Computed values

Task: estimate the DFT (r2SCAN) result for a neutral Vac_Ni center (next to 10 Ni and 2 Sn) in Ni₅Sn (#155) (simulation box of 24 atoms).
Answer: mean radial displacement of the defect's first coordination shell (positive outward) 0.003 Å and largest displacement of a host atom 0.196 Å

Q: What does r2SCAN+rVV10 give for Mn₄RhCo₃ (#139)?
A: The net spin moment is 2.04 Bohr magnetons per atom.

Q: What does r2SCAN+D3(BJ) give for a neutral Vac_S center (site 4 of 4) in Zr₂TiS₄Se₂ (#8) (simulation box of 36 atoms) (remark: doubtful)?
A: The theoretical widest DOS gap near the Fermi level E_F is 0.669 eV.

Q: What does r2SCAN+rVV10 give for a neutral Vac_O center (site 3 of 4) in MgHfTi₂O₇ (#5) (pure-element reservoirs, 33-atom supercell) (remark: doubtful: it includes the strain energy of another functional's geometry)?
A: The energy of formation is 6.16 eV.

Q: What does AM05 give for Sn substituting for Bi (site 1 of 2) in CaBiO3 (R3) (1 in 6)?
A: The theoretical widest DOS gap near the Fermi level E_F is 1.585 eV and the theoretical E_LUMO − E_HOMO is 0.151 eV.

Q: What does hybrid DFT (HSE06) give for the (001) face of BiAlTe₃ (#11) (t_film = 21.4 Å)?
A: The theoretical direct band gap is 0.600 eV.

Q: What does MS-B86bl give for a (100) thin film of Na₃CrO₄ (thickness ≈ 10 Å, indices referred to the ordered cell, S substituted for the outermost O)?
A: The maximum local spin moment is 1.071 μ_B.

Task: estimate the DFT (r2SCAN) result for Bi2Fe4SO8 (Pm) (far pair) (remark: not the ground state).
Answer: total spin moment m_s of the cell 40 μ_B, maximum local spin moment 4.013 μ_B and pair interaction energy (negative = attractive) -0.095 eV

Q: What does vdW-DF-cx give for a (100) film of IrNi4 (about 8 Å thick ({310} on the underlying cubic axes), with Pt for the outermost Ni)?
A: The workfunction is 4.99 eV.

Task: estimate the hybrid DFT (HSE06) result for the (010) face of Ir₂Pt (#63) (t_film = 11.6 Å).
Answer: workfunction 5.77 eV

Task: estimate the hybrid DFT (HSE06) result for Pb7S3Se4 (Cm).
Answer: theoretical widest DOS gap near the Fermi level E_F 0.798 eV and theoretical E_LUMO − E_HOMO 0.798 eV

Q: What does DFT (r2SCAN) give for a Zn_Ag center (4-fold site) in YAg₆Al₄ (#187) (1/18 substitution)?
A: The average DOS within approximately ±0.4 eV of the Fermi level is 0.290 states/eV per atom.

Task: estimate the DFT-PBEsol result for the (101̄0) face of Ti₅In (#189) (t_film = 17.5 Å).
Answer: E_surf 2.27 J m⁻²

Task: estimate the EAM (force field) result for Fe5Co2Ni5 (C2/m).
Answer: bulk modulus B_0 146 GPa

Task: estimate the hybrid DFT (HSE06) result for the (101) face of Ca₅Au₄Ge (#123) (t_film = 10.4 Å).
Answer: average DOS within approximately ±0.2 eV of the Fermi level 0.412 states/eV per atom

Q: What does DFT (r2SCAN) give for a neutral Rh_Si center in Sr₂RuRhSi₂ (#115) (pure-element reservoirs, 24-atom supercell) (remark: doubtful: it includes the strain energy of another functional's geometry)?
A: The energy of formation is 2.34 eV.

Q: What does SOGGA give for a Mo_Ru center in YMnRuC₂ (#119) (1/5 substitution) (remark: doubtful: it includes the strain energy of another functional's geometry)?
A: The ΔE_sub is 0.56 eV.

Q: What does DFT (LDA) give for the (001) face of Ti₂AlO₅ (#63) (t_film = 14.5 Å) (remark: doubtful: it includes the strain energy of another functional's geometry)?
A: The E_surf is 1.83 J m⁻².

Task: estimate the WC result for the (0001) face of Rh₂Pd (#164) (t_film = 6.6 Å).
Answer: workfunction 5.30 eV

Q: What does DFT-PBEsol give for BaO₄ (#15)?
A: The enthalpy of formation is -1.14 eV per atom.

Task: estimate the DFT (r2SCAN) result for Cu₆Al (#166).
Answer: lattice parameter a 2.594 Å, c lattice constant 43.10 Å, ρ 8.096 g/cc, mean nearest-neighbour distance 2.533 Å and closest atom–atom distance 2.518 Å

Task: estimate the hybrid DFT (HSE06) result for a neutral Vac_Mg center in Ba₂SrMgO (#123) (simulation box of 30 atoms).
Answer: average DOS within approximately ±0.4 eV of the Fermi level 0.643 states/eV per atom

Task: estimate the SevenNet-l3i5 (machine-learned potential) result for an As_Cu center in LaCuO₃ (#167) (1/8 substitution).
Answer: ΔE_sub -3.17 eV

Task: estimate the DFT-PBEsol result for the (112̄0) face of BaIrRhCu (#160) (t_film = 4.3 Å).
Answer: E_surf 1.52 J m⁻²

Task: estimate the hybrid DFT (HSE06) result for a F_O center (3-fold site) in grattarolaite (Fe₃PO₇) (#160) (F doping level: 14.3%) (remark: not the ground state).
Answer: total spin moment m_s of the cell 14 μ_B and maximum local spin moment 3.771 μ_B

Task: estimate the HLE17 result for the (100) face of Ag₂SiS₃ (#36) (t_film = 17.1 Å).
Answer: ionisation energy 7.23 eV

Task: estimate the DFT (LDA) result for a Se_P center in Zr₅P₂S₄ (#166) (1/6 substitution) (remark: doubtful: it includes the strain energy of another functional's geometry).
Answer: ΔE_sub 0.55 eV

Task: estimate the DFT-PBEsol result for the (001) face of In₂VO₅ (#63) (t_film = 5.1 Å).
Answer: workfunction 3.42 eV

Task: estimate the DFT (r2SCAN) result for a neutral Vac_Si center in SrRhGe₂Si (#107) (simulation box of 45 atoms).
Answer: mean radial displacement of the defect's first coordination shell (positive outward) 0.207 Å and largest displacement of a host atom 0.207 Å

Q: What does DFT (r2SCAN) give for MnO (#166) (-3.6% biaxial strain in the (0001) plane)?
A: The maximum local spin moment is 4.416 μ_B.
Experimentally, unstrained MnO (NaCl type, rhombohedrally distorted, R-3m) has an ordered moment of 4.7 μB (for Mn).

Task: estimate the hybrid DFT (HSE06) result for the (110) face of ZrGeO₄ (#141) (t_film = 9.5 Å).
Answer: electron affinity χ 3.46 eV

Q: What does DFT-PBEsol give for V₇WMo₄Pd₄ (#107)?
A: The average volume per atom is 14.1 Å³/atom.